{"formula": "hydroxylated (1̄11) surface of monoclinic HfO₂ with 2.3 terminal and 2.3 bridging OH groups per nm²", "case": "Hf atom (in C4H13HfN2; bonded to H and 2 N, and to 2 O of the surface) of the adsorbed product of the step O-Hf(NMe2)3* → O-HfH(NMe2)2* + MeN=CH2 (earlier: Hf(NMe2)4 binds at O-H and loses NMe2 as HNMe2), surface coverage 0.76 nm⁻²", "xc": "PBEsol ΔSCF on r2SCAN+rVV10 geometries", "remark": "its lab check passed, but had no case like this; the product may have lower forms; less sure for a transition metal in a compound", "core-level Hf 4f7/2 binding-energy shift (relative to the substrate's own line) [eV]": -0.71}